Calculations on CsCu₃S₃(110) surface (space group Pm3̄n) with DFT-r2SCAN yield a work function φ of 3.54 eV.

Calculations on MgZrOsSn(100) surface (space group F4̄3m) with DFT-r2SCAN yield a work function φ of 3.39 eV.

Calculations on CaRh₂As₂(001) surface (space group I4/mmm) with DFT-r2SCAN yield a work function φ of 2.14 eV.

With DFT-PBEsol, we obtain for AuBe₂(110) surface (space group I4/mmm) a work function φ of 5.17 eV.

Calculations on CaAu₂(121) surface (space group Imma) with DFT-PBEsol yield a work function φ of 3.63 eV.

With DFT-r2SCAN, we obtain for Ta₂VRe₂(105) surface (space group P4/mmm) a work function φ of 4.81 eV.

With DFT-r2SCAN, we obtain for Ti₅Si₄(010) surface (space group Pnma) a work function φ of 5.07 eV.

Calculations on the (116) surface of Sc2HfAu6 (space group I4/mmm) with DFT-PBEsol yield a work function φ of 3.74 eV.

Calculations on the (0001) surface of Hf4AsN4Br2 (space group R-3m) with r2SCAN+rVV10 yield a work function φ of 5.65 eV.

Calculations on V₄CrC₄(130) surface (space group I4/m) with DFT-r2SCAN yield a work function φ of 4.20 eV.

With DFT-r2SCAN, we obtain for TaNbN₃(101̄4) surface (space group R3̄) a work function φ of 4.64 eV.

Calculations on TiMo₂C₂(101̄2) surface (space group P3̄m1) with DFT-PBEsol yield a work function φ of 4.23 eV.

Calculations on HfNb₄Mo(100) surface (space group Pmma) with DFT-r2SCAN yield a work function φ of 4.59 eV.

Calculations on Mn₂FeB₄(150) surface (space group Immm) with DFT-r2SCAN yield a work function φ of 4.49 eV.

Calculations on the (103) surface of Cu6Al2Si (space group Immm) with DFT-r2SCAN yield a work function φ of 4.71 eV.

With DFT-r2SCAN, we obtain for TiMoGeSi₃(110) surface (space group P4mm) a work function φ of 4.13 eV.

Calculations on Ta₅SiSb₂(211) surface (space group I4/mcm) with r2SCAN+rVV10 yield a work function φ of 4.02 eV.

With DFT-r2SCAN, we obtain for Ti₄SiN₃(101̄2) surface (space group P3̄m1) a work function φ of 3.29 eV.

With DFT-r2SCAN, we obtain for CaPd₅(112̄0) surface (space group P6/mmm) a work function φ of 4.39 eV.

With DFT-r2SCAN, we obtain for Sc₂Os₃Al(101̄2) surface (space group P6₃/mmc) a work function φ of 3.86 eV.

With DFT-r2SCAN, we obtain for ZrTa₂N(001) surface (space group P4/nmm) a work function φ of 2.89 eV.

Calculations on Ba₂BiCdO₆(011̄5) surface (space group R3̄) with DFT-r2SCAN yield a work function φ of 4.65 eV.

With r2SCAN+rVV10, we obtain for PdSnSe(010) surface (space group Pca2₁) a work function φ of 5.54 eV.

With DFT-r2SCAN, we obtain for the (201) surface of Ta6InSb (space group Pm-3) a work function φ of 4.33 eV.

With DFT-r2SCAN, we obtain for BaOs₂Si₂(111) surface (space group Pnma) a work function φ of 3.33 eV.

Calculations on the (101) surface of Tm3S4 (space group C2/m) with r2SCAN+rVV10 yield a work function φ of 3.14 eV.

Calculations on the (10-14) surface of Nd3Dy3Pb2C2 (space group R-3m) with DFT-r2SCAN yield a work function φ of 2.48 eV.

With DFT-r2SCAN, we obtain for Ba₃Pd₂(0001) surface (space group P3̄m1) a work function φ of 2.33 eV.

Calculations on the (0001) surface of Cs2Au6Br (space group P-3) (another cut) with r2SCAN+rVV10 yield a work function φ of 4.72 eV.

Calculations on the (010) surface of AgZn3 (space group Pmmn) with DFT-r2SCAN yield a work function φ of 4.62 eV.

With DFT-r2SCAN, we obtain for the (010) surface of Zr6ReOs2 (space group Cmcm) a work function φ of 3.04 eV.

With DFT-r2SCAN, we obtain for MnAu₃(111) surface (space group Pm3̄m) a work function φ of 4.83 eV.